Simulation summary

Task: estimate the DFT (r2SCAN) result for F interstitial at the Σ5 (310)[001] symmetric tilt grain boundary in CsCl-type RuAl (solute coverage of one atom per 0.84 nm²) (remark: not checked against measurements).
Answer: interstitial segregation energy from bulk RuAl at the lowest-energy segregation site (negative if exothermic) -2.64 eV

Q: What does DFT (PBEsol) give for B interstitial at the coincidence-site-lattice interface between RuAl(110) and Si-terminated 3C-SiC(111) (area per solute 1.64 nm², supercell with 13:20 surface cells, rotation angle 16.1°, in-plane strains in SiC of 0.8% and -1.3%) (remark: not checked against measurements; an idealized interface, with no sites tried inside the SiC)?
A: The interstitial segregation energy from bulk RuAl at the lowest-energy segregation site (negative if exothermic) is -1.52 eV.